Simulation summary

compound  system  method  remark  local magnetic moment on the Sb atom in charge state -2, within its PAW sphere [μ_B]
2H-MoSe2  Sb substituting for Mo (SbMo)  r2SCAN+rVV10  the spin is unsure  0.07